formula & space group & method & mean distance between the tantalum site and the 6 closest atoms [angstrom] \\
\hline
W2TaSe6 & Cm, monoclinic & r2SCAN+D3(BJ) & 2.572 \\
Ta3VMoC5 & Cm, monoclinic & r²SCAN & 2.200 \\
Na2Li2TaO4 & C2/m, monoclinic & r²SCAN & 2.050 \\
TaMo3SSe7 & Pm, monoclinic & r2SCAN+D3(BJ) & 2.542 \\
NbTaW4CN5 & Pm, monoclinic & r²SCAN & 2.201 \\
La4TaAs2Te & P2/m, monoclinic & r²SCAN & 3.113 \\
TaSn3S3Se5 & Pm, monoclinic & rev-vdW-DF2 & 2.533 \\
TaPtS4 & P2/m & rev-vdW-DF2 & 2.472 \\
PdTa2Se6 & C2/m & r2SCAN+D3(BJ) & 2.594 \\
Mn2TaS4 & C2/m, monoclinic & GGA-PBEsol & 2.454 \\
HfZr2TaTe8 & C2/m & r2SCAN+rVV10 & 2.829 \\
Nb2Ta2S7Te & Pm & r2SCAN+D3(BJ) & 2.494 \\